Q: What does PBE0 give for BeF3Li (R-3c)?
A: The formation enthalpy is -3.20 eV/atom.
When BeF3Li (phase not stated) is measured, the formation enthalpy is -394.5 kcal/mol (298 K).

Task: estimate the r2SCAN result for WRe2Ni2Os (P21/m).
Answer: formation enthalpy 0.00 eV/atom

Task: estimate the r2SCAN+U result for BFe2O4 warwickite (P2_1/c).
Answer: formation enthalpy -1.99 eV/atom

Task: estimate the PBE result for AgO3V (I-4m2).
Answer: formation enthalpy -1.69 eV/atom

Task: estimate the r2SCAN+U result for Ba3Ni2O9Ta (Cm).
Answer: formation enthalpy -2.47 eV/atom

Task: estimate the r2SCAN+rVV10 result for HfSeTa (P4/mmm).
Answer: formation enthalpy -0.85 eV/atom

Task: estimate the PBE result for AlBC (P2_1/m).
Answer: formation enthalpy 0.18 eV/atom

Task: estimate the r2SCAN+U+rVV10 result for AgCl6FeRb2 (R3m).
Answer: formation enthalpy -1.46 eV/atom

Q: What does r2SCAN+rVV10 give for Ba2OS3Sn (Ama2)?
A: The formation enthalpy is -1.84 eV/atom.

Q: What does HSEsol give for AsCsCu2 (Fd-3m)?
A: The formation enthalpy is -0.12 eV/atom.

Task: estimate the r2SCAN+U result for Ac2Ni2O5 (Pbam).
Answer: formation enthalpy -2.56 eV/atom

Task: estimate the r2SCAN+rVV10 result for CsMnTiSe3 (Cmcm).
Answer: formation enthalpy -1.28 eV/atom

Q: What does r2SCAN give for Li2O2 (P2_1/c)?
A: The formation enthalpy is -1.51 eV/atom.
In experiments on Li2O2 (P63/mmc), the formation enthalpy is -151.9 kcal/mol, or -1.647 eV/atom (298 K).

Q: What does r2SCAN+rVV10 give for B2Ba2MgO6 (R-3m)?
A: The formation enthalpy is -3.08 eV/atom.

Q: What does r2SCAN+rVV10 give for RuOCl2·2H2O (C2/m)?
A: The formation enthalpy is -1.04 eV/atom.

Task: estimate the r2SCAN+rVV10 result for Ga2Rb2S3Se (Cm).
Answer: formation enthalpy -1.18 eV/atom

Task: estimate the r2SCAN result for Ge2Os2Sr (I4/mmm).
Answer: formation enthalpy -0.26 eV/atom

Task: estimate the r2SCAN result for Cr5LiS8 (P-1).
Answer: formation enthalpy -1.11 eV/atom

Task: estimate the r2SCAN+rVV10 result for Mg2ZrBr6 (P21/m).
Answer: formation enthalpy -1.62 eV/atom

Task: estimate the r2SCAN result for BiCd4O(BO3)3 (Cm).
Answer: formation enthalpy -1.87 eV/atom

Task: estimate the r2SCAN result for MgNbO3 (R32).
Answer: formation enthalpy -2.82 eV/atom

Q: What does r2SCAN give for Au3In (P6_3/mmc)?
A: The formation enthalpy is -0.13 eV/atom.

Task: estimate the vdW-DF3-opt2 result for WOSCl2 (Imm2).
Answer: formation enthalpy -1.24 eV/atom

Task: estimate the PBE result for TmIrPt (Imma).
Answer: formation enthalpy -0.93 eV/atom

Q: What does r2SCANh give for AcCuOS (P4/nmm)?
A: The formation enthalpy is -2.29 eV/atom.

Q: What does PBE give for tetragonal CrB (I41/amd)?
A: The formation enthalpy is -0.54 eV/atom.
Measurements on CrB (Cmcm) find a formation enthalpy of -0.39 eV/atom (298.15 K).

Q: What does r2SCAN give for CrBeB (Pnma) (no spin)?
A: The formation enthalpy is -0.30 eV/atom.

Q: What does r2SCAN give for Cr2H6Li (P4_2/mnm)?
A: The formation enthalpy is -0.09 eV/atom.

Q: What does PBE give for Nb5Pt6Sn6 (C222)?
A: The formation enthalpy is -0.45 eV/atom.

Task: estimate the r2SCAN result for BaGaHPb (P3m1).
Answer: formation enthalpy -0.56 eV/atom

Q: What does PBE give for AlB2-type B2Ti?
A: The formation enthalpy is -1.07 eV/atom.
In the lab, B2Ti (P6/mmm) shows a formation enthalpy of -70 kcal/mol (hexagonal).

Q: What does PBE give for Rh2Sc7Y (Pc)?
A: The formation enthalpy is -0.41 eV/atom.